Computed values

amorphous SiO2 with 4.1 OH nm⁻² after the reaction O-H* + MoOF4 → O-MoOF3* + HF, reaction MoOF3* + H2 → MoHF3(OH)*, 1.45 nm² cell / r2SCAN+rVV10 (remark: one patch of a glass that a learned potential made; the slab has a lower form) / Bader charge of the reacting Mo atom at the transition state: 2.92 e / Bader charge of the reacting O atom at the transition state: -0.83 e
bare W(110), reaction MoCl5 → MoCl4* + Cl* at a full inhibitor layer of 1,2-ethanedithiol (bound by ethanedithiol → C2H4* + 2 S* + H2; 2.0 per nm²), less one molecule per cell,, 1.48 nm² cell / r2SCAN+rVV10 (remark: the inhibitors move aside, over an unknown barrier) / Bader charge of the reacting Mo atom at the transition state: 1.00 e / Bader charge of the reacting Cl atom at the transition state: -0.58 e
pristine Mo(110), reaction GaMe3 → C3H8Ga* + H* (by C-H scission; GaMe3 = trimethylgallium) at a full inhibitor layer of (dimethylamino)trimethylsilane (bound by SiMe3(NMe2) → SiC5H14N* + ½ H2; 2.0 per nm²), 1.54 nm² cell / r2SCAN+rVV10 (remark: other bonds change too; the inhibitors move aside, over an unknown barrier) / Bader charge of the reacting Mo atom at the transition state: 0.28 e / Bader charge of the reacting C atom at the transition state: -0.80 e / Bader charge of the reacting H atom at the transition state: -0.16 e
bare Pt(111), reaction Mo(NtBu)2(NMe2)2 → Mo(NtBu)2(NMe2)* + NMe2* (Mo(NtBu)2(NMe2)2 = bis(tert-butylimido)bis(dimethylamido)molybdenum), 1.07 nm² cell / r2SCAN+rVV10 (remark: its electronic state is in doubt; the saddle may be that of another motion) / Bader charge of the reacting Mo atom at the transition state: 2.01 e / Bader charge of the reacting N atom at the transition state: -0.95 e
amorphous Al2O3 with 7.2 OH per 100 Å² of surface, reaction O-[C10H23Si]* + MoCl5 → O-MoCl4* + [C10H23Si]Cl at a full inhibitor layer of (dimethylamino)dimethyl(octyl)silane (bound by SiMe2(nOct)(NMe2) + H* → SiC10H23* + C2H7N; 2.7 per nm²), 1.11 nm² cell / r2SCAN+rVV10 (remark: an unconfirmed saddle; energies may be too low, as the slab itself rearranged; one patch of a glass that a learned potential made; the slab has a lower form) / Bader charge of the reacting Mo atom at the transition state: 2.20 e
amorphous HfO2 with 6.7 OH per 100 Å² of surface, reaction O-H* + MoCl5 → O-MoCl4* + HCl, 1.19 nm² cell / r2SCAN+rVV10 (remark: one patch of a glass that a learned potential made; the saddle may be that of another motion) / Bader charge of the reacting Mo atom at the transition state: 2.22 e / Bader charge of the reacting Cl atom at the transition state: -0.32 e
disordered RuO2/Ru(0001) with 3.8 OH nm⁻², a stand-in for ruthenium's native oxide, reaction O-H* + MoF6 → O-MoF5* + HF, 1.57 nm² cell / r2SCAN+rVV10 (remark: a structure isn't fully relaxed; one patch of a glass that a learned potential made; the reference surface relaxed to a lower form) / Bader charge of the reacting Mo atom at the transition state: 2.99 e / Bader charge of the reacting F atom at the transition state: -0.74 e
wurtzite-type CoO(0001) surface with a bridging OH coverage of 5.7 nm⁻² (model of the native oxide of Co), reaction O-H* + MoOF4 → O-MoF4(OH)*, 1.40 nm² cell / r2SCAN+rVV10 (remark: other bonds change too) / Bader charge of the reacting Mo atom at the transition state: 2.77 e
pristine Cu(111) surface, reaction MoOCl4 → MoOCl3* + Cl* (dissociative adsorption), 0.88 nm² cell / r2SCAN+rVV10 (remark: the saddle covers only a later part of the step) / Bader charge of the reacting Mo atom at the transition state: 1.85 e / Bader charge of the reacting Cl atom at the transition state: -0.56 e
amorphous Si3N4 with 4.3 NH2 and 4.3 NH per nm², carrying the product of N-H* + Mo(NtBu)2(NMe2)2 → N-Mo(NtBu)2(NMe2)* + HNMe2, reaction Mo(NtBu)2(NMe2)* + H2 → MoH(NtBu)2* + HNMe2, 2.33 nm² cell / r2SCAN+rVV10 (remark: one patch of a glass that a learned potential made; the reference surface relaxed to a lower form; the slab has a lower form) / Bader charge of the reacting Mo atom at the transition state: 2.26 e / Bader charge of the reacting N atom at the transition state: -1.19 e